{"formula": "breaking of the Ge-O bond in a cluster model of GeO2, GeCl2(OH)-OGeH3, on reaction with HCl in the aqueous phase", "case": "1 M pre-complexed etchant, +3 explicit H2O, associative route", "xc": "LC-ωPBE-D3(BJ)/SMD//B3LYP-D4", "remark": "this method missed its lab check", "relative Gibbs energy of the pre-reactive complex (25 °C, separated reactants as zero) [kJ/mol]": 12.4, "Gibbs free energy of the first transition state (Ge-Cl bond formation) relative to the separated reactants at 25 °C [kJ/mol]": 34.5, "Gibbs energy change from the separated reactants to the first intermediate (adduct) at 25 °C [kJ/mol]": 31.5, "relative free energy at 25 °C of the adduct formed as the second intermediate, with the sum of the isolated reactants set to zero [kJ/mol]": 29.7, "G_rel of the 3rd TS (Ge-O bond-breaking step, T = 25 °C, zero at isolated reactants) [kJ/mol]": 44.1, "Gibbs free energy of the product complex relative to the separated reactants at 25 °C [kJ/mol]": 24.2}
{"formula": "wet chemical oxidation of the Si-Ge bond in SiGe (cluster model Si(GeH3)(OH)2-GeH3) by aqueous H2O2", "case": "3 extra explicit H2O, [etchant] = 1 M, multistep oxidation pathway", "xc": "r²SCAN-D4/SMD//B3LYP-D4", "remark": "this method missed its lab check", "relative Gibbs energy of the pre-reactive complex (25 °C, separated reactants as zero) [kJ/mol]": 13.6, "G_rel of the Si–O bond-forming, H-transfer transition state TS1 (25 °C, zero at separated reactants) [kJ/mol]": 53.8, "ΔG_IM relative to the sum of the isolated reactants (adduct intermediate, T = 25 °C) [kJ/mol]": 51.0, "Gibbs energy of the second transition state relative to the separated reactants (Ge-O forms, Si-Ge breaks, O-O breaks and 2 H transfers, 25 °C) [kJ/mol]": 46.0, "Gibbs free energy of the product complex relative to the separated reactants at 25 °C [kJ/mol]": -450.9}
{"formula": "the aqueous cleavage of the Si-O bond of SiF2-O in the ring SiF2O(SiH2O)3 (a cluster model of SiO2) by OH⁻", "case": "3 further explicit waters, etchant at 1 mol/L, associative path", "xc": "r²SCAN-D4/SMD//B3LYP-D4", "remark": "this method missed its lab check", "relative Gibbs energy of the pre-reactive complex (25 °C, separated reactants as zero) [kJ/mol]": 24.8, "G_rel of the Si–O bond-forming, H-transfer transition state TS1 (25 °C, zero at separated reactants) [kJ/mol]": 34.3, "ΔG_IM relative to the sum of the isolated reactants (adduct intermediate, T = 25 °C) [kJ/mol]": -57.5, "G_rel(TS2) at 25 °C (Si–O bond rupture, isolated reactants = 0) [kJ/mol]": -1.9, "Gibbs free energy of the product complex relative to the separated reactants at 25 °C [kJ/mol]": -51.3}
{"formula": "HF2⁻-induced splitting of In(OH)2(H2O)-AsH2 (InAs model cluster) at its In–As bond under aqueous conditions", "case": "plus 3 explicit H2O, etchant conc. 1 M, route beginning with attachment of the incoming group to the metal", "xc": "PBE0-D3(BJ)/SMD//B3LYP-D4", "remark": "this method missed its lab check; includes the metal's uptake of water; the metal may hold too few waters", "relative Gibbs energy of the pre-reactive complex (25 °C, separated reactants as zero) [kJ/mol]": -19.1, "Gibbs free energy of the first transition state (In-F bond formation) relative to the separated reactants at 25 °C [kJ/mol]": 5.6, "relative Gibbs energy of intermediate 1 (bond intact, new group other than H2O on the metal center, 25 °C, separated reactants = 0) [kJ/mol]": -20.7, "TS2 free energy referenced to the free reactants (H-transfer step, T = 25 °C) [kJ/mol]": 61.1, "ΔG(IM2) relative to isolated reactants (bond unbroken, new metal-bound group other than H₂O, T = 25 °C) [kJ/mol]": 35.9, "ΔG‡ for In-F bond formation via TS3 measured from the separated reactants at 25 °C [kJ/mol]": 61.4}
{"formula": "aqueous cleavage of the Si-O bond of SiF2-O in the ring SiF2O(SiH2O)2 (a cluster model of strained SiO2) by water (helped by H3PO4)", "case": "explicit solvation by 3 further H2O, 1 mol dm⁻³ etchant, by an associative mechanism", "xc": "ωB97M-V/SMD//B3LYP-D4", "remark": "this method missed its lab check", "relative Gibbs energy of the pre-reactive complex (25 °C, separated reactants as zero) [kJ/mol]": 19.7, "Gibbs free energy of the first transition state (Si-O bond formation) relative to the separated reactants at 25 °C [kJ/mol]": 49.9, "Gibbs energy change from the separated reactants to the first intermediate (adduct) at 25 °C [kJ/mol]": 37.9, "relative free energy at 25 °C of the adduct formed as the second intermediate, with the sum of the isolated reactants set to zero [kJ/mol]": 43.5, "Gibbs free energy of the product complex relative to the separated reactants at 25 °C [kJ/mol]": 11.2}
{"formula": "the aqueous cleavage of the Si-O bond of Si(OH)2-O in the ring Si(OH)2O(SiH2O)3 (a cluster model of SiO2) by water", "case": "3 further explicit waters, in pure water, associative path", "xc": "ωB97M-V/C-PCM//B3LYP-D4", "remark": "this method missed its lab check", "relative Gibbs energy of the pre-reactive complex (25 °C, separated reactants as zero) [kJ/mol]": 13.4, "Gibbs free energy of the first transition state (Si-O bond formation) relative to the separated reactants at 25 °C [kJ/mol]": 54.4, "Gibbs energy change from the separated reactants to the first intermediate (adduct) at 25 °C [kJ/mol]": 53.8, "relative free energy at 25 °C of the adduct formed as the second intermediate, with the sum of the isolated reactants set to zero [kJ/mol]": 95.9, "Gibbs free energy of the product complex relative to the separated reactants at 25 °C [kJ/mol]": 33.1}
{"formula": "aqueous cleavage of the Si-N bond of Si(NH2)3-NH2 (a cluster model of silicon nitride) by H2O2 (keeping its O-O bond)", "case": "explicit solvation by 3 further H2O, 1 mol dm⁻³ etchant, by an associative mechanism", "xc": "PBE0-D3(BJ)/SMD//B3LYP-D4", "remark": "this method missed its lab check", "relative Gibbs energy of the pre-reactive complex (25 °C, separated reactants as zero) [kJ/mol]": -1.1, "Gibbs free energy of the first transition state (Si-O bond formation) relative to the separated reactants at 25 °C [kJ/mol]": 49.6, "ΔG_IM relative to the sum of the isolated reactants (adduct intermediate, T = 25 °C) [kJ/mol]": -10.0, "G_rel(TS2) at 25 °C (Si–N bond rupture, isolated reactants = 0) [kJ/mol]": 4.9, "Gibbs free energy of the product complex relative to the separated reactants at 25 °C [kJ/mol]": -56.2}
{"formula": "cleavage of the Si–H bond in the SiGe cluster model SiH2(GeH3)–H by HF in aqueous solution", "case": "explicit solvation by 3 further H2O, 1 mol dm⁻³ etchant, by an associative mechanism", "xc": "DLPNO-CCSD(T)/CBS//B3LYP-D4 plus ωB97M-V/SMD solvation", "remark": "this method missed its lab check", "relative Gibbs energy of the pre-reactive complex (25 °C, separated reactants as zero) [kJ/mol]": 28.6, "ΔG_IM relative to the sum of the isolated reactants (adduct intermediate, T = 25 °C) [kJ/mol]": 86.8, "ΔG(separated reactants → TS2) for Si–H bond cleavage with transfer of H at 25 °C [kJ/mol]": 93.4, "Gibbs free energy of the product complex relative to the separated reactants at 25 °C [kJ/mol]": -34.8}
{"formula": "aqueous Si–N bond cleavage in Si(NH2)2F-NHSiH3 (Si3N4 cluster model) by H2O with the assistance of H3PO4", "case": "explicit solvation by 3 further H2O, 1 mol dm⁻³ etchant, by an associative mechanism", "xc": "PBE0-D3(BJ)/SMD//B3LYP-D4", "remark": "this method missed its lab check", "relative Gibbs energy of the pre-reactive complex (25 °C, separated reactants as zero) [kJ/mol]": 5.8, "Gibbs free energy of the first transition state (Si-O bond formation) relative to the separated reactants at 25 °C [kJ/mol]": 18.7, "Gibbs energy change from the separated reactants to the first intermediate (adduct) at 25 °C [kJ/mol]": -21.9, "relative Gibbs energy of TS2 (2 H transfers, 25 °C, separated reactants = 0) [kJ/mol]": -16.9, "relative free energy at 25 °C of the adduct formed as the second intermediate, with the sum of the isolated reactants set to zero [kJ/mol]": -62.6, "ΔG‡ for Si-O bond formation via TS3 measured from the separated reactants at 25 °C [kJ/mol]": -37.3}
{"formula": "the aqueous cleavage of the Si-O bond of Si(CH=CH2)(OH)2-OSiH3 (a cluster model of a low-k film or a silane's monolayer) by acid hydrolysis with H3O⁺", "case": "3 further explicit waters, etchant at 1 mol/L, associative path", "xc": "ωB97M-V/SMD//B3LYP-D4", "remark": "this method missed its lab check; probably too high, as the hydronium must stay beside the bond", "relative Gibbs energy of the pre-reactive complex (25 °C, separated reactants as zero) [kJ/mol]": 34.7, "ΔG‡(TS1) relative to separated reactants (Si–O formation + 2 H transfers, 25 °C) [kJ/mol]": 86.3, "ΔG_IM relative to the sum of the isolated reactants (adduct intermediate, T = 25 °C) [kJ/mol]": 81.5, "Gibbs free energy of the product complex relative to the separated reactants at 25 °C [kJ/mol]": 49.7}
{"formula": "OH⁻-induced splitting of TiF3-OTi(OH)3 (TiO2 model cluster) at its Ti–O bond under aqueous conditions", "case": "hydrolysis reaction, 3 additional explicit waters, etchant concentration 1 mol/L", "xc": "PBE0-D3(BJ)/SMD//B3LYP-D4", "remark": "this method missed its lab check; includes the metal's uptake of water; the metal may hold too few waters; forms with a further bridge, which can be much lower, were left out", "relative Gibbs energy of the pre-reactive complex (25 °C, separated reactants as zero) [kJ/mol]": -80.6, "transition-state Gibbs energy with respect to the separated reactants (Ti–O scission, 25 °C) [kJ/mol]": -39.2, "Gibbs free energy of the product complex relative to the separated reactants at 25 °C [kJ/mol]": -62.6}
{"formula": "Si–N bond cleavage by aqueous HF2⁻ in the silicon nitride cluster model Si(NHSiH3)2(NH2)-NH2", "case": "explicit solvation by 3 further H2O, 1 mol dm⁻³ etchant, by an associative mechanism", "xc": "ωB97M-V/SMD//B3LYP-D4", "remark": "this method missed its lab check", "relative Gibbs energy of the pre-reactive complex (25 °C, separated reactants as zero) [kJ/mol]": 21.8, "Gibbs free energy of the first transition state (Si-F bond formation) relative to the separated reactants at 25 °C [kJ/mol]": 32.6, "Gibbs energy change from the separated reactants to the first intermediate (adduct) at 25 °C [kJ/mol]": -23.8, "relative free energy at 25 °C of the adduct formed as the second intermediate, with the sum of the isolated reactants set to zero [kJ/mol]": -24.2, "G_rel(TS2) at 25 °C (Si–N bond rupture, isolated reactants = 0) [kJ/mol]": -12.2, "Gibbs free energy of the product complex relative to the separated reactants at 25 °C [kJ/mol]": -55.0}
{"formula": "aqueous cleavage of the As-O bond of As(OH)2-OAs(OH)2 (a cluster model of the native oxide of a III-V compound of As) by F⁻", "case": "explicit solvation by 3 further H2O, 1 mol dm⁻³ etchant, by an associative mechanism", "xc": "PBE0-D3(BJ)/SMD//B3LYP-D4", "remark": "this method missed its lab check", "relative Gibbs energy of the pre-reactive complex (25 °C, separated reactants as zero) [kJ/mol]": 9.5, "ΔG_IM relative to the sum of the isolated reactants (adduct intermediate, T = 25 °C) [kJ/mol]": 54.9, "G_rel(TS2) at 25 °C (As–O bond rupture, isolated reactants = 0) [kJ/mol]": 62.0, "Gibbs free energy of the product complex relative to the separated reactants at 25 °C [kJ/mol]": 29.8}
{"formula": "the aqueous cleavage of the Si-C bond of SiF3-CH3 (a cluster model of a low-k organosilicate) by two HF", "case": "3 further explicit waters, etchant at 1 mol/L, its parts already together, associative path", "xc": "ωB97M-V/SMD//B3LYP-D4", "remark": "this method missed its lab check", "relative Gibbs energy of the pre-reactive complex (25 °C, separated reactants as zero) [kJ/mol]": 29.1, "G_rel of the Si–F bond-forming, H-transfer transition state TS1 (25 °C, zero at separated reactants) [kJ/mol]": 44.8, "ΔG_IM relative to the sum of the isolated reactants (adduct intermediate, T = 25 °C) [kJ/mol]": 35.4, "Gibbs energy of the second transition state relative to the separated reactants (Si-F forms, Si-C breaks and H transfer, 25 °C) [kJ/mol]": 141.2, "Gibbs free energy of the product complex relative to the separated reactants at 25 °C [kJ/mol]": -89.2}
{"formula": "aqueous cleavage of the B-O bond of [B(OH)2F-OSiH3]⁻ (a cluster model of borosilicate glass) by water", "case": "3 further explicit waters, in pure water, dissociative path", "xc": "PBE0-D3(BJ)/SMD//B3LYP-D4", "remark": "this method missed its lab check", "relative Gibbs energy of the pre-reactive complex (25 °C, separated reactants as zero) [kJ/mol]": 6.4, "Gibbs energy of the first transition state relative to the separated reactants (B-O breaks, 25 °C) [kJ/mol]": 58.7, "G(intermediate) − G(separated reactants) at 25 °C (bond cleaved, no new bond in its place) [kJ/mol]": 27.6, "free energy of the second transition state (formation of the B–O bond) relative to the isolated reactants at 25 °C [kJ/mol]": 53.4, "Gibbs free energy of the product complex relative to the separated reactants at 25 °C [kJ/mol]": 15.3}
{"formula": "the aqueous cleavage of the Ga-N bond of Ga(OH)2(H2O)-NHGa(OH)2(H2O) (a cluster model of GaN) by acetic acid", "case": "3 further explicit waters, etchant at 1 mol/L, a path on which the metal first binds the new group", "xc": "r²SCAN-D4/SMD//B3LYP-D4", "remark": "this method missed its lab check; includes the metal's uptake of water; the metal may hold too few waters; forms with a further bridge, which can be much lower, were left out", "relative Gibbs energy of the pre-reactive complex (25 °C, separated reactants as zero) [kJ/mol]": -15.8, "G_rel of the Ga–O bond-forming, H-transfer transition state TS1 (25 °C, zero at separated reactants) [kJ/mol]": -0.5, "Gibbs free energy of the intermediate (bond intact, new non-water ligand on the metal) relative to the separated reactants at 25 °C [kJ/mol]": -20.4, "G_rel(TS2) at 25 °C (Ga–N bond rupture, isolated reactants = 0) [kJ/mol]": 23.6, "Gibbs free energy of the product complex relative to the separated reactants at 25 °C [kJ/mol]": -40.2}
{"formula": "H3PO4-induced Si-Br cleavage in Si(SiH3)3-Br (halogen-etched Si cluster model, aqueous)", "case": "explicit solvation by 3 further H2O, 1 mol dm⁻³ etchant, by an associative mechanism", "xc": "LC-ωPBE-D3(BJ)/SMD//B3LYP-D4", "remark": "this method missed its lab check", "relative Gibbs energy of the pre-reactive complex (25 °C, separated reactants as zero) [kJ/mol]": 27.0, "Gibbs free energy of the first transition state (Si-O bond formation) relative to the separated reactants at 25 °C [kJ/mol]": 30.2, "ΔG_IM relative to the sum of the isolated reactants (adduct intermediate, T = 25 °C) [kJ/mol]": 21.3, "Gibbs free energy of the product complex relative to the separated reactants at 25 °C [kJ/mol]": -4.8}
{"formula": "breaking of the Ge-Si bond in a cluster model of SiGe, GeH(SiH3)2-SiH3, on reaction with HF in the aqueous phase", "case": "reactants plus 3 explicit H2O, etchant conc. 1 M, direct non-adduct route", "xc": "ωB97M-V/SMD//B3LYP-D4", "remark": "this method missed its lab check", "relative Gibbs energy of the pre-reactive complex (25 °C, separated reactants as zero) [kJ/mol]": 32.5, "transition-state free energy at 25 °C for germanium–fluorine bond formation, germanium–silicon bond cleavage and 4 hydrogen transfers, referenced to infinitely separated reactants [kJ/mol]": 187.2, "Gibbs free energy of the product complex relative to the separated reactants at 25 °C [kJ/mol]": 22.7}
{"formula": "Al-O bond breaking by Cl⁻(aq) in Al2O3 modeled as an Al(OH)2(H2O)-OAl(OH)2(H2O) cluster", "case": "plus 3 explicit H2O, etchant conc. 1 M, route beginning with attachment of the incoming group to the metal", "xc": "ωB97M-V/C-PCM//B3LYP-D4", "remark": "this method missed its lab check; includes the metal's uptake of water; the metal may hold too few waters; forms with a further bridge, which can be much lower, were left out", "relative Gibbs energy of the pre-reactive complex (25 °C, separated reactants as zero) [kJ/mol]": -14.2, "Gibbs free energy of the first transition state (Al-Cl bond formation) relative to the separated reactants at 25 °C [kJ/mol]": -5.7, "Gibbs free energy of the intermediate (bond intact, new non-water ligand on the metal) relative to the separated reactants at 25 °C [kJ/mol]": -0.6, "G_rel(TS2) at 25 °C (Al–O bond rupture, isolated reactants = 0) [kJ/mol]": 23.1, "Gibbs free energy of the product complex relative to the separated reactants at 25 °C [kJ/mol]": 14.3}
{"formula": "Ge–Si bond oxidation by peracetic acid in water (GeH(GeH3)2–SiH3 cluster model of SiGe)", "case": "one-step oxidation pathway at c_etchant = 1 M, model with 3 additional explicit H₂O", "xc": "ωB97M-V/SMD//B3LYP-D4", "remark": "this method missed its lab check", "relative Gibbs energy of the pre-reactive complex (25 °C, separated reactants as zero) [kJ/mol]": 19.5, "Gibbs energy of the transition state relative to the separated reactants (Ge-O forms, Si-O forms, Ge-Si breaks, O-O breaks and 4 H transfers, 25 °C) [kJ/mol]": 110.3, "Gibbs free energy of the product complex relative to the separated reactants at 25 °C [kJ/mol]": -398.0}
{"formula": "the aqueous cleavage of the Sn-N bond of Sn(OH)3-NHSn(OH)3 (a cluster model of the oxidised surface of a nitride of Sn) by HCl", "case": "3 further explicit waters, etchant at 1 mol/L, its parts already together, a path on which the metal first binds the new group", "xc": "LC-ωPBE-D3(BJ)/SMD//B3LYP-D4", "remark": "this method missed its lab check; includes the metal's uptake of water; the metal may hold too few waters; forms with a further bridge, which can be much lower, were left out", "relative Gibbs energy of the pre-reactive complex (25 °C, separated reactants as zero) [kJ/mol]": -106.4, "Gibbs free energy of the first transition state (Sn-Cl bond formation) relative to the separated reactants at 25 °C [kJ/mol]": -85.6, "Gibbs free energy of the intermediate (bond intact, new non-water ligand on the metal) relative to the separated reactants at 25 °C [kJ/mol]": -126.3, "G_rel(TS2) at 25 °C (Sn–N bond rupture, isolated reactants = 0) [kJ/mol]": -72.7, "Gibbs free energy of the product complex relative to the separated reactants at 25 °C [kJ/mol]": -124.4}
{"formula": "NH3-assisted hydrolysis of the Al–N bond in the AlN cluster model Al(OH)2(H2O)-NHAl(OH)2(H2O) in aqueous solution", "case": "hydrolysis reaction, 3 additional explicit waters, etchant concentration 1 mol/L", "xc": "PBE0-D3(BJ)/SMD//B3LYP-D4", "remark": "this method missed its lab check; includes the metal's uptake of water; the metal may hold too few waters; forms with a further bridge, which can be much lower, were left out", "relative Gibbs energy of the pre-reactive complex (25 °C, separated reactants as zero) [kJ/mol]": -30.4, "Gibbs energy of the transition state relative to the separated reactants (Al-N breaks and H transfer, 25 °C) [kJ/mol]": 25.6, "Gibbs free energy of the product complex relative to the separated reactants at 25 °C [kJ/mol]": -67.8}
{"formula": "aqueous Si–N hydrolysis of the Si(NH2)3-NHSiF3 cluster model of SiN_x with water as the attacking species", "case": "associative mechanism, in pure water, 3 extra water molecules treated explicitly", "xc": "r²SCAN-D4/SMD//B3LYP-D4", "remark": "this method missed its lab check", "relative Gibbs energy of the pre-reactive complex (25 °C, separated reactants as zero) [kJ/mol]": 7.6, "Gibbs free energy of the first transition state (Si-O bond formation) relative to the separated reactants at 25 °C [kJ/mol]": 70.2, "Gibbs energy change from the separated reactants to the first intermediate (adduct) at 25 °C [kJ/mol]": 62.9, "relative free energy at 25 °C of the adduct formed as the second intermediate, with the sum of the isolated reactants set to zero [kJ/mol]": 0.9, "G_rel of the 3rd TS (Si-N bond-breaking step, T = 25 °C, zero at isolated reactants) [kJ/mol]": 63.8, "Gibbs free energy of the product complex relative to the separated reactants at 25 °C [kJ/mol]": -57.3}
{"formula": "aqueous hydrolysis of the Si-N bond of Si(OSiH3)2(NH2)-NHSiH3 (SiON cluster model) assisted by H3PO4", "case": "explicit solvation by 3 further H2O, 1 mol dm⁻³ etchant, by an associative mechanism", "xc": "LC-ωPBE-D3(BJ)/SMD//B3LYP-D4", "remark": "this method missed its lab check", "relative Gibbs energy of the pre-reactive complex (25 °C, separated reactants as zero) [kJ/mol]": 1.0, "Gibbs free energy of the first transition state (Si-O bond formation) relative to the separated reactants at 25 °C [kJ/mol]": 13.9, "Gibbs energy change from the separated reactants to the first intermediate (adduct) at 25 °C [kJ/mol]": -30.0, "TS2 free energy referenced to the free reactants (H-transfer step, T = 25 °C) [kJ/mol]": 8.5, "relative free energy at 25 °C of the adduct formed as the second intermediate, with the sum of the isolated reactants set to zero [kJ/mol]": -25.8, "ΔG‡ for Si-O bond formation via TS3 measured from the separated reactants at 25 °C [kJ/mol]": 2.1}